When InGaSSe in P63mc is calculated with MACE-MPA-0+D3(BJ) (machine-learned potential), the isotropic shear modulus μ (Hill approximation) is 16.47 GPa, the Hill Young's modulus E_H is 41.47 GPa, the elastic tensor component C11 is 72.93 GPa, the elastic tensor component C12 is 28.34 GPa, the elastic tensor component C13 is 9.06 GPa and the elastic tensor component C33 is 39.09 GPa.
When Al8CuNiZn2 in P422 is calculated with PET-OMat-S (machine-learned potential), the isotropic shear modulus μ (Hill approximation) is 29.82 GPa, the Hill Young's modulus E_H is 80.46 GPa, the maximum zone-centre vibrational frequency of the computational cell is 310.3 cm^-1 and the mixing energy relative to NiZnAl4 and CuZnAl4 in the I422 structure is -3.425 meV per atom.
We ran PET-OMat-S (machine-learned potential) on Ge4Si4TiZr3 in C222 and found that its isotropic shear modulus μ (Hill approximation) is 80.85 GPa, its Hill Young's modulus E_H is 196.8 GPa, its maximum zone-centre vibrational frequency of the computational cell is 339.8 cm^-1, its mixing energy relative to TiGeSi and ZrGeSi in the F222 structure is 15.66 meV per atom, its Poisson's ratio ν_H in the Hill approximation is 0.217 and its longitudinal wave speed c_L in a polycrystal is 6.165 km/s.
When S6ScTa in Pm is calculated with LDA, the isotropic shear modulus μ (Hill approximation) is 32.19 GPa, the Hill Young's modulus E_H is 81.04 GPa and the Poisson's ratio ν_H in the Hill approximation is 0.259.
We ran revPBE on ordered Al0.5In0.5N in P-4m2 and found that its isotropic shear modulus μ (Hill approximation) is 71.69 GPa, its Hill Young's modulus E_H is 184.0 GPa, its Poisson's ratio ν_H in the Hill approximation is 0.283, its longitudinal wave speed c_L in a polycrystal is 6.705 km/s, its speed of sound (shear waves, polycrystal) is 3.688 km/s and its elastic Debye temperature θ_D is 515.6 K.
When S8VZr in P422 is calculated with SevenNet-l3i5 (machine-learned potential), the isotropic shear modulus μ (Hill approximation) is 23.39 GPa, the Hill Young's modulus E_H is 61.04 GPa, the elastic tensor component C11 is 99.08 GPa, the elastic tensor component C12 is 49.81 GPa, the elastic tensor component C13 is 17.16 GPa and the elastic tensor component C33 is 104.7 GPa.
We ran PET-MAD-S 1.6 (machine-learned potential) on ordered Ga0.8Al0.2P in Imm2 and found that its isotropic shear modulus μ (Hill approximation) is 48.81 GPa, its Hill Young's modulus E_H is 121.3 GPa, its Poisson's ratio ν_H in the Hill approximation is 0.243, its empirically estimated Vickers hardness is 7.371 GPa, its longitudinal wave speed c_L in a polycrystal is 6.172 km/s and its speed of sound (shear waves, polycrystal) is 3.598 km/s.
When MoW2O9 in Cmmm is calculated with r2SCAN, the isotropic shear modulus μ (Hill approximation) is 119.1 GPa, the Hill Young's modulus E_H is 295.0 GPa, the maximum zone-centre vibrational frequency of the computational cell is 978.9 cm^-1, the Poisson's ratio ν_H in the Hill approximation is 0.238, the longitudinal wave speed c_L in a polycrystal is 7.843 km/s and the speed of sound (shear waves, polycrystal) is 4.596 km/s.
When O8Si2TaY in I-4 is calculated with SevenNet-0 (machine-learned potential), the isotropic shear modulus μ (Hill approximation) is 83.21 GPa, the Hill Young's modulus E_H is 217.8 GPa, the elastic tensor component C11 is 349.1 GPa, the elastic tensor component C12 is 156.0 GPa, the elastic tensor component C13 is 121.5 GPa and the elastic tensor component C33 is 249.1 GPa.
When ordered PbTe0.5Se0.5 in P4/mmm is calculated with LDA (remark: doubtful), the isotropic shear modulus μ (Hill approximation) is 30.35 GPa, the Hill Young's modulus E_H is 76.72 GPa and the Poisson's ratio ν_H in the Hill approximation is 0.264.
When CdSe3Te3Zn5 in P31m is calculated with Stillinger-Weber (force field), the isotropic shear modulus μ (Hill approximation) is 29.88 GPa, the Hill Young's modulus E_H is 78.22 GPa, the maximum zone-centre vibrational frequency of the computational cell is 309.9 cm^-1 and the mixing energy relative to Cd2SeTe and Zn2SeTe in the P3m1 structure is -9.686 meV per atom.
When ordered In0.8Ga0.2Sb in R3m is calculated with PET-OMAD-S (machine-learned potential), the isotropic shear modulus μ (Hill approximation) is 21.17 GPa, the Hill Young's modulus E_H is 54.36 GPa, the elastic tensor component C11 is 73.53 GPa, the elastic tensor component C12 is 26.04 GPa, the elastic tensor component C13 is 24.68 GPa and the elastic tensor component C33 is 80.28 GPa.